{"compound": "trigonal AlYN2", "space_group": "P3m1", "system": "(11-20) surface plane, 8.6 Å thick film", "method": "PBEsol", "computed Eg (direct) [eV]": 1.840}
{"compound": "TiNbCN", "space_group": "C2/m", "method": "PBEsol", "volume per atom [Å^3/atom]": 10.2}